Compound, Symmetry, System, Method, Remark, Formation enthalpy [eV]
zirconium(III) nitride, P63/mmc, "neutral N vacancy (V_N), supercell of 36 atoms, under nitrogen-rich conditions", DFT-PBEsol, -, 3.62
skutterudite LaRu4P12, -, "neutral interstitial Xe atom (Xe_i), pure-element reservoirs, 34-atom supercell", DFT-r2SCAN, -, 11.90
Mg2H2O3, P-3m1, "neutral O interstitial, 28-atom cell, from the pure elements", rev-vdW-DF2, -, 1.33
Sr2PdO3, Immm, "neutral Pd vacancy, under +3.6% of biaxial strain in the (001) plane, 30-atom cell, from the pure elements", SevenNet-l3i5 (machine-learned potential), -, 1.28
SnGe3Te4, Cm, "neutral Sn vacancy (V_Sn), pure-element reservoirs, 32-atom supercell", DFT (LDA), doubtful: it includes the strain energy of another functional's geometry, 0.93
half-Heusler lithium zinc nitride, -, "neutral N vacancy (V_N), pure-element reservoirs, 48-atom supercell", DFT-PBE, -, 2.51
Sc2AlN3, Immm, "neutral N vacancy (V_N) (site 1 of 2), pure-element reservoirs, 30-atom supercell", DFT-PBE, -, 3.12
TaMoSe4, P-6m2, "neutral Se vacancy (V_Se) (next to 3 Ta), pure-element reservoirs, 24-atom supercell", DFT (LDA), doubtful: it includes the strain energy of another functional's geometry, 2.94
SnSi3C4, P3m1, "neutral Si-on-C antisite defect (Si_C) (site 3 of 4), (0001) biaxial strain ε = -1.5% (indexed on the ordered crystal's axes), 32 atoms per cell, elemental reference states", PET-OMat-S+D3(BJ) (machine-learned potential), -, 3.66
WMo3S8, Pmm2, "neutral S vacancy (V_S) (site 2 of 4), pure-element reservoirs, 24-atom supercell", DFT-PBEsol, doubtful: it includes the strain energy of another functional's geometry, 3.10
Sc2PbSnO6, R3, "neutral interstitial H atom (H_i), pure-element reservoirs, 30-atom supercell", DFT (LDA), doubtful: it includes the strain energy of another functional's geometry, 0.53
RhAl2, P4/mmm, "neutral interstitial N atom (N_i), supercell of 24 atoms, under aluminum-rich conditions", r2SCAN+rVV10, doubtful: it includes the strain energy of another functional's geometry, -1.43
caesium silver indium chloride double perovskite, -, "neutral Cl vacancy (V_Cl), pure-element reservoirs, 30-atom supercell", DFT-PBE, doubtful: it includes the strain energy of another functional's geometry, 2.28
romarchite (tin(II) oxide), -, "neutral Sn interstitial (Sn_i), supercell of 32 atoms, under oxygen-rich conditions", r2SCAN+rVV10, doubtful: it includes the strain energy of another functional's geometry, 7.19
ScTaFe3Pt3, P-4m2, "neutral Fe-on-Pt antisite defect (Fe_Pt) (next to 4 Fe, 4 Pt and 4 Sc), referenced to the elemental phases, 32 atoms per supercell, biaxial ε_∥ = -1% in (001)", DFT-PBE, -, 1.74
TaW3S7Se, P3m1, "neutral W vacancy (V_W) (site 2 of 3), pure-element reservoirs, 36-atom supercell", PBE+D3(BJ), -, 5.91
K4I3Cl, Pm-3m, "neutral Cl vacancy (V_Cl), pure-element reservoirs, 32-atom supercell", DFT-PBE, doubtful, 4.11
HgSnNP, P3m1, "neutral Sn interstitial (Sn_i), pure-element reservoirs, 36-atom supercell", DFT-PBEsol, doubtful: it includes the strain energy of another functional's geometry, -0.46
Hg2Zn3S5, P1, "neutral Hg-on-S antisite defect (Hg_S) (site 2 of 5), pure-element reservoirs, 30-atom supercell", MACE-MPA-0 (machine-learned potential), -, 2.99
rubidium hexaiodoplatinate(IV), Fm-3m, "neutral I vacancy (V_I), pure-element reservoirs, 36-atom supercell", LAK, doubtful: it includes the strain energy of another functional's geometry, 0.82
LuScSi2O7, C2, "neutral Lu interstitial, 33-atom cell, from the pure elements", r2SCAN+rVV10, doubtful: it includes the strain energy of another functional's geometry, 3.60
In2GaAl2As5, Cm, "neutral Ga-on-In antisite defect (Ga_In) (site 2 of 2), pure-element reservoirs, 30-atom supercell", RPBE, doubtful: it includes the strain energy of another functional's geometry, -0.66
Al4SnO8, C2/m, "neutral Al vacancy (V_Al) (4-fold site), pure-element reservoirs, 39-atom supercell", PBE+D3, doubtful: it includes the strain energy of another functional's geometry, 12.17
orthorhombic PdSe2, Pbca, "neutral Pd vacancy, 24-atom cell, Se-rich", SevenNet-l3i5 (machine-learned potential), doubtful: it includes the strain energy of another functional's geometry, -0.12